{"formula": "strontium rhodium boride (Sr₃Rh₈B₆)", "sg": "Fmmm, no. 69", "case": "carbon-on-boron substitution (5-fold site), 1 in 12", "xc": "r2SCAN+SOC", "density of states within about 0.4 eV of the Fermi level [states/eV per atom]": 0.250}